First-principles data

Crystal & Symmetry & Case & Theory & Remark & Result \\
\hline
(10-11)-oriented Co$_{4}$Pd surface & P-3m1, trigonal & 8.8 Å thick & PET-OMat-S (machine-learned potential) & - & E$_{surf}$ 2.0 J/m2 \\
Cu$_{2}$ZnGaTe$_{4}$ & I-42m, tetragonal & - & HSE06 & - & electronic density of states near the Fermi level (within about 0.4 eV) 0.382 states/eV per atom \\
Sc$_{8}$C$_{2}$N$_{3}$ & C2/m, monoclinic & - & PET-OMAD-S (machine-learned potential) & - & formation energy from the elements -1.2 eV/atom \\
Sc$_{3}$P$_{2}$ & Pnma, orthorhombic & P-site Sb (7-fold site), on 1 of 16 sublattice sites & HSE12 & - & electronic density of states near the Fermi level (within about 0.4 eV) 0.407 states/eV per atom \\
Cd2Hg2STe3 & R3m & (11-20) surface, 6.7 Å film & PBEsol+D3(BJ) & - & IP 5.2 eV \\
silver selenite & P2$_{1}$/c, monoclinic & Se-site Ga, on 1 of 8 sublattice sites & LDA & - & cell spin magnetic moment 1 Bohr magnetons; maximum spin magnetic moment on a single atom 0.289 Bohr magnetons \\
Ti$_{2}$Mo$_{3}$Si$_{3}$ & Ibam, orthorhombic & - & r²SCAN+D3(BJ) & - & computed electronic band gap 0.0 eV \\
(1 1 0)-oriented Ti$_{6}$C$_{3}$O$_{2}$ surface & C2/m, monoclinic & 13.0 Å thick & PBEsol & - & WF 3.2 eV \\
Y2Cr2CSi2 & C2/m & (100) surface, 12.8 Å film & r²SCAN+rVV10 & doubtful: it includes the strain energy of another functional's geometry & E$_{surf}$ 2.1 J/m2 \\
La$_{2}$NiZnO$_{6}$ & C2/m, monoclinic & - & r²SCAN & - & lattice parameter a 9.419 angstrom; unit cell dimension b 5.425 angstrom; cell parameter along the c axis 5.522 angstrom \\
SrLa$_{2}$InN & P2/m, monoclinic & In-site Pb, on 1 of 6 sublattice sites & r²SCAN & - & substitution energy -0.8 eV \\
Cr3Ge & Pm-3n & Ga substituting for Ge, 12.5% Ga & LAK & - & electronic density of states near the Fermi level (within about 0.4 eV) 0.737 states/eV per atom \\